Calculated properties

## complex of substitutional iron on the titanium site and one oxygen vacancy at a (100) 180° domain wall in tetragonal BaTiO3, with a and b clamped to SrTiO3, charge +1, defect at (0.5, 0.5, 0.5) and (0.5, 0.5, 0) of the non-polar parent's cell, one defect per 65 Å² of wall
r2SCAN+rVV10 results
shortest bond distance around Fe at the energetically preferred domain-wall site: 1.92 Å
Bader atomic charge of Fe in the minimum-energy configuration at the domain wall: 1.76 e
magnetic moment of Fe (at its best place at the wall): 3.96 μB
min. Fe bond length (preferred domain): 1.93 Å
q_Bader(Fe) in the preferred domain: 1.76 e
magnetic moment of Fe (in its preferred domain): 3.96 μB

## O⁻ production by DEA to gas-phase SeO2F with SeOF as the neutral fragment
CCSD(T)//ωB97X-D3(BJ) results
remark: not checked against measurements
thermodynamic energy threshold E_thr at 0 K: 1.10 eV

## anatase TiO2 with 2 Zn for Ti and 4 Ta for Ti in 12 formula units, lowest arrangement found, stress-free, space group P-1, the ideal anatase cell's axes a ≤ b
DFT (PBEsol) results
remark: not checked against measurements
length of lattice vector a: 3.804 Å
b-axis length: 3.804 Å
lattice parameter c: 9.968 Å
V_cell/Z: 36.06 Å3
maximum deviation of the cell angles from 90°: 0.1 degrees

## chlorine-covered silicon (001) 2×1 surface, reaction GeH2(g) + Cl* → GeH2Cl* (insertion in a surface bond) at a surface Si atom, 2.36 nm² slab cell
rev-vdW-DF2//r2SCAN+rVV10 results
remark: not checked against measurements
reactant adsorption energy (negative if bound): -0.41 eV
overall reaction energy, from the separated reactants to the product: -1.59 eV

## Ru(0001) with 6.0 Cl per nm² on its terrace, etch step *RuCl3 + *Cl → RuCl4(g) (the Ru is an adatom, and takes Cl from the terrace), 1.01 nm² cell
RPBE//r2SCAN+rVV10 results
remark: not checked against measurements
ΔE_r for forming the adsorbed products, before they desorb: -0.36 eV

## amorphous Ga2O3, O atom (bonded to 3 Ga; 3.33 Å from the defect) at interstitial H (charge -1; as a hydroxyl; nearest metals Ga at 2.6 Å, Ga at 2.6 Å, Ga at 2.8 Å, Ga at 2.8 Å and Ga at 2.9 Å)
LAK on r2SCAN geometries results
remark: such values missed their lab check; a learned potential made the glass; metals trap two of the electrons, and in HSE06 such forms are almost never as stable as charge +1
nuclear quadrupole coupling constant C_Q of ¹⁷O: 4.88 MHz

## gaseous Si(NCO)2⁺, doublet, cation of: bis(isocyanato)silicon
ωB97X-D3(BJ) results
centre-to-ligand Si–N distance: 1.636 Å
angle subtended at Si by two N atoms: 117 degrees

## P42/nmc tetragonal ZrO2, Er on 6.25% of cation sites, compensating O vacancies on 1.56% of O sites, in-plane lattice fixed to the polar phase's (111) plane at 0% biaxial strain, most stable orientation of this phase, one Zr30Er2O63 special quasirandom structure
DFT-LDA results
remark: not checked against measurements
shortest axis of the pseudocubic unit cell: 5.043 Å
length of the middle pseudocubic axis: 5.055 Å
largest pseudocubic lattice parameter: 5.123 Å